Simulation summary

With DFT (PBEsol), we obtain for TiNb5 (P-6m2) (remark: doubtful: the cell and its end members may not have kept one structure) a mixing energy relative to Ti and Nb in the P6/mmm structure of 8.399 meV atom⁻¹.
Calculations on hexagonal TiNb₂ (P6₃/mmc) with PET-OMat-S (machine-learned potential) (remark: doubtful: the cell and its end members may not have kept one structure) yield a mixing energy relative to Ti and Nb in the P6/mmm structure of 8.617 meV atom⁻¹.